First-principles data

LDA+SOC run on BiSbTe₂Se in No. 160, sheet, 1-layer slab (remark: doubtful: it includes the strain energy of another functional's geometry) finished: cleavage energy = 0.36 J/m^2
rev-vdW-DF2 run on tin(IV) fluoride in No. 139, sheet, 2L finished: cleavage energy = 0.37 J/m^2